Computed values

When rhombohedral IrNaCs2F6 in R-3m is calculated with DD-r2SCANH with spin-orbit coupling, the smallest vertical gap relative to the band gap Eg, both from DD-r2SCANH is 0.00 eV.